Computed values

pristine TiN(100), reaction [C2H3O2]* + TiCl4 → Cl* + [C2H3O2]TiCl3* at a full inhibitor layer of acetic acid (bound by AcOH → C2H3O2* + ½ H2; 5.6 per nm²), A = 1.78 nm² per cell | r2SCAN+rVV10 (remark: not checked against measurements) | ΔE_rxn (separated reactants → adsorbed products) -0.40 eV